Simulation summary

Compound; Space group; Case; Method; Remark; Result
4H-silicon carbide; P6_3mc; S_C-Ti_Si associate, 4H polytype, charge +1, spin 1/2, on the quasi-cubic site of C and the quasi-cubic site of Si, about Cs symmetry, nucleus: Si with 4 C at 1.84 to 1.94 Å, 2.7 Å from the atom with the most spin, mean of 2 alike; PBEsol on HSE06 geometries; not fully relaxed; atomic spin population (Voronoi partitioning) 0.024 electrons
cubic yttrium(III) oxide; -; N_O-N_O associate, charge -1, spin 1/2, about C2 symmetry, nucleus: Y with 2 N at 2.25 to 2.26 Å and 4 O at 2.30 to 2.35 Å, 2.25 Å from the atom with the most spin; r²SCAN on HSE06 geometries; this charge is never the stable one; atomic spin population (Voronoi partitioning) -0.019 electrons
β-Si3N4; P63/m; interstitial Rh, charge -2, spin 1/2, about C3h symmetry, nucleus: Rh with 3 Si at 2.45 to 2.47 Å and 3 N at 2.55 to 2.58 Å, part of the defect and with the most spin; HSE06; this charge is never the stable one; "atomic spin population (Voronoi partitioning) 0.259 electrons; spin-up minus spin-down s occupation in the atom's PAW sphere 0.118 electrons; site-projected net spin of p character (PAW sphere) 0.007 electrons; integrated d spin density inside the atomic PAW sphere -0.104 electrons; Nf↑ − Nf↓ in the atom's PAW sphere 0.002 electrons"
HfZrO4; Pc; La on Hf's site next to Y on Zr's site, polar orthorhombic phase, Hf and Zr in alternate (001) planes, charge -1, spin 1/2, about C1 symmetry, nucleus: La with 8 O at 2.22 to 3.07 Å, part of the defect, 4.71 Å from the atom with the most spin; r²SCAN on HSE06 geometries; "this charge is never the stable one; the defect's images may have set the spin's place"; atomic spin population (Voronoi partitioning) 0.011 electrons
monoclinic HfO2; P21/c; Cd on Hf's site, charge -1, spin 1/2, about C1 symmetry, nucleus: Hf with 7 O at 2.04 to 2.25 Å, 2.13 Å from the atom with the most spin; HSE06; this charge is never the stable one; "atomic spin population (Voronoi partitioning) -0.008 electrons; site-projected net spin of p character (PAW sphere) -0.001 electrons; integrated d spin density inside the atomic PAW sphere -0.009 electrons"
gallium(III) arsenide; -; Ir_Ga, charge 0, spin 1, about Cs symmetry, nucleus: Ga with 4 As at 2.45 to 2.47 Å, 4.04 Å from the atom with the most spin, mean of 3 alike; PBEsol on HSE06 geometries; the ground state is unsure; atomic spin population (Voronoi partitioning) 0.033 electrons
monoclinic ZrO2; P21/c; C on O's site next to F on O's site, charge 0, spin 1/2, on the O site with 4 Zr at a mean 2.21 Å and the O site with 3 Zr at a mean 2.09 Å, about C1 symmetry, nucleus: Zr with 5 O at 2.03 to 2.30 Å, 1 C at 2.20 Å and 1 F at 2.35 Å, 2.2 Å from the atom with the most spin; PBEsol on HSE06 geometries; this charge is never the stable one; atomic spin population (Voronoi partitioning) 0.038 electrons
rutile SnO2; P42/mnm; Os on Sn's site, charge +1, spin 3/2, about D2h symmetry, nucleus: Sn with 6 O at 2.05 to 2.11 Å, 3.21 Å from the atom with the most spin, mean of 2 alike; PBEsol on HSE06 geometries; -; atomic spin population (Voronoi partitioning) 0.021 electrons
indium(III) phosphide; -; Na_In, charge -1, spin 1/2, about C3v symmetry, nucleus: In with 4 P at 2.55 to 2.57 Å, 2.56 Å from the atom with the most spin, mean of 3 alike; PBEsol on HSE06 geometries; -; atomic spin population (Voronoi partitioning) 0.001 electrons
zinc(II) oxide; -; Ag_Zn-Vac_O associate, charge 0, spin 1/2, about Cs symmetry, nucleus: Ag with 3 O at 2.33 to 2.34 Å, part of the defect and with the most spin; DD-PBE0 on HSE06 geometries; this charge is never the stable one; atomic spin population (Voronoi partitioning) 0.190 electrons
alpha-quartz silicon dioxide; -; Zr_Si-Cu_i associate, charge 0, spin 1/2, about C1 symmetry, nucleus: Cu with 3 O at 2.13 to 2.44 Å and 1 Zr at 2.61 Å, part of the defect and with the most spin; PBEsol on HSE06 geometries; this charge is never the stable one; atomic spin population (Voronoi partitioning) 0.416 electrons
Si2N2O; Cmc21; Mn on Si's site, charge +1, spin 1, about C1 symmetry, nucleus: Si with 1 O at 1.61 Å and 3 N at 1.71 to 1.76 Å, 3.0 Å from the atom with the most spin, mean of 2 alike; PBEsol on HSE06 geometries; -; atomic spin population (Voronoi partitioning) 0.011 electrons
diamond-cubic Ge; Fd-3m; Y on Ge's site, at the measured lattice, charge 0, spin 1/2, about C3v symmetry, nucleus: Ge with 4 Ge at 2.43 to 2.61 Å and 1 Y at 2.92 Å, 5.68 Å from the atom with the most spin, mean of 3 alike; PBEsol on HSE06 geometries; "this charge is never the stable one; probably depends on the cell's size; sensitive to the k-mesh"; atomic spin population (Voronoi partitioning) 0.026 electrons
gallium(III) phosphide; -; Ge_P, charge 0, spin 1/2, about C1 symmetry, nucleus: P with 4 Ga at 2.35 to 2.37 Å, 3.83 Å from the atom with the most spin; HSE06; sensitive to the k-mesh; "atomic spin population (Voronoi partitioning) 0.029 electrons; spin-up minus spin-down s occupation in the atom's PAW sphere 0.001 electrons; site-projected net spin of p character (PAW sphere) 0.018 electrons"
hafnon (hafnium orthosilicate); -; Si_Hf-Si_Hf associate, charge +2, spin 1, about C1 symmetry, nucleus: Si with 4 O at 1.60 to 1.70 Å, 1.7 Å from the atom with the most spin; PBEsol on HSE06 geometries; -; atomic spin population (Voronoi partitioning) -0.006 electrons
silicon; -; complex formed by an Au substitutional and interstitial vanadium, charge 0, spin 1, about C3v symmetry, nucleus: Au with 4 Si at 2.34 to 2.44 Å and 1 V at 2.58 Å, part of the defect, 2.58 Å from the atom with the most spin; PBEsol on HSE06 geometries; -; atomic spin population (Voronoi partitioning) -0.035 electrons